First-principles data

ordered Sc₀.₅In₀.₅N(001) [I4₁/amd, tetragonal], 6.8 Å thick film; optB86b-vdW (remark: doubtful: the gap is so narrow that the bands may be crossed or inverted); theoretical band gap 0.11 eV
AgFeO2 [R-3m], Mn substituting for Fe, 14.3% Mn; LDA; density of states within about 0.4 eV of the Fermi level 0.618 states/eV per atom; spin polarisation near the Fermi level -76.24 %; net spin moment of the cell 8.665 μB; largest spin moment on one atom 2.275 μB
B₂Li₄O₅ [C2/c, monoclinic]; PBE0@PBE; theoretical band gap 7.42 eV
AlGaInP₃ [Cm, monoclinic]; HSE; theoretical band gap 2.27 eV
Pb₄Se₅Sn(110) [I4/mmm, tetragonal], 12.1 Å thick film; vdW-DF-cx; theoretical smallest direct gap 0.802 eV
ordered In₀.₇₅Ga₀.₂₅Te₀.₂₅Se₀.₇₅ [P3m1, trigonal], As_{Se} defect (site 3 of 3), As doping level: 16.7%; PBE+D4 (remark: doubtful); net spin moment of the cell 0.156 μB; largest spin moment on one atom 0.078 μB
CdCl2-type CoCl2 [R-3m], sheet, 1 layer; HSE03; net moment 1.00 μB per atom
half-Heusler MnPtSb(110), 6.5 Å thick film; GGA-PBE; largest spin moment on one atom 4.398 μB